Calculated properties

PBEsol predicts that substitutional strontium on the yttrium site (next to 6 Ag and 4 Au) in Y2AuAg3 (space group P4mm, No. 99) (1 in 8) has a density of states within about 0.4 eV of the Fermi level of 0.376 states/eV per atom.
r2SCAN predicts that Pb2CrReO6 (space group Fm-3m, No. 225) (remark: doubtful: it includes the strain energy of another functional's geometry) has a formation energy of -1.70 eV per atom.
HSE06 gives Sc3Ag2Ga4(010) surface (space group C2/m, No. 12) (8.8 Å film) a calculated band gap of 0.00 eV.
PBEsol predicts that Pd3AuCu (space group C2/c) has a calculated band gap of 0.00 eV.